Simulation summary

With r2SCAN, we obtain for CN₂S₂Y₆ (C2/m) a resistivity–mean free path product along the worst axis of 36.2 ×10⁻¹⁶ Ω m². Calculations on Ca12Bi4N3S (Im-3m) with r²SCAN+rVV10 yield a n(Bi 6s) per atom summed over filled states of 1.8, an occupied Bi 6s band center relative to the Fermi level of -11.75 eV, a n(Bi 6p) per atom summed over filled states of 4.9, an occupied Bi 6p band center relative to the Fermi level of -3.25 eV, a n(N 2p) per atom summed over filled states of 4.9 and an occupied N 2p band center relative to the Fermi level of -3.37 eV.